{"compound": "monoclinic HfO2", "space_group": "P2_1/c", "system": "Y-Si pair (YHf–SiHf), charge -1, atom: O with 1 Si at 1.64 Å, 1 Hf at 2.22 Å and 1 Y at 2.33 Å, 1.6 Å from the defect", "method": "r2SCAN", "ground-state q_Bader(O) [e]": -1.50, "defect-induced change in the Bader charge on oxygen [e]": -0.21}
{"compound": "quartz (SiO2)", "space_group": "P3_221", "system": "N-Hf pair (NO–HfSi), most favourable atomic arrangement for each defect charge", "method": "DD-r²SCAN", "remark": "the supercell may bias an open shell's anisotropy; depends on the cell's size; not checked against measurements", "sensitivity of the defect formation energy to biaxial tensile strain in the (001) plane, charge state +2, electron chemical potential at the VBM [meV/%]": -50, "rate of change of the formation energy with uniaxial-stress tensile strain along [100], q = +2, Fermi energy at the valence band edge, lowest value over orientations [meV/%]": -114, "max ∂E_form/∂ε for [100] uniaxial stress, tension positive, maximum taken over orientations, charge state q = +2, εF = VBM [meV/%]": 86}